Calculated properties

the reaction Mo(acac)3* + O* → Mo(acac)2* + CH3C(O)2CHC(CH3)O* on Mo(110) precovered with 6.8 O per nm² (1.75 nm² cell, acac: acetylacetonate) was studied in optB88-vdW//rev-vdW-DF2 (remark: the same calculation in rev-vdW-DF2 missed its lab check on clean surfaces' barriers; a lower path, on which other bonds change too, may exist; the clean surface's cell may differ in width; the clean surface's value is doubtful), where its E$_{TS}$(covered) − E$_{TS}$(clean), both relative to the gas phase equals 1.85 eV. the reaction RhCp(CO)2* → Rh(CO)2* + (Cp)* on Rh(211) precovered with 7.3 CO per nm² (1.78 nm² cell) was studied in rev-vdW-DF2 (remark: this method missed its lab check on clean surfaces' barriers; the barrier may be too high, as the path starts above the reactants' lowest state; the clean surface's value is doubtful), where its E$_{TS}$(covered) − E$_{TS}$(clean), both relative to the gas phase equals 1.84 eV. the reaction N2H4* → 2 NH2* on Ru(0001) precovered with 1.3 hfac per nm² (1.59 nm² cell, hfac: hexafluoroacetylacetonate) was studied in RPBE//rev-vdW-DF2 (remark: the clean surface's cell may differ in width), where its E$_{TS}$(covered) − E$_{TS}$(clean), both relative to the gas phase equals -0.29 eV. H$_2$O$_2$* → 2 OH* at an Ir(111) surface covered beforehand by 1.9 (EtCp) per square nanometre (surface cell area 1.61 nm²) was studied in RPBE//rev-vdW-DF2 (remark: it binds differently on the clean surface; the clean surface's cell may differ in width), where its E$_{TS}$(covered) − E$_{TS}$(clean), both relative to the gas phase equals 0.16 eV. the reaction Al(C2H5)3* → Al(C2H5)2* + C2H5* on Al/Sc-terminated Al3Sc(111) precovered with 2.5 Me-amd per nm² (2.03 nm² cell, Me-amd: N,N'-dimethylacetamidinate) was studied in RPBE//rev-vdW-DF2 (remark: the layer rearranges into a higher form than its reference, and a lower one may exist; the clean surface's cell may differ in width), where its E$_{TS}$(covered) − E$_{TS}$(clean), both relative to the gas phase equals 1.48 eV.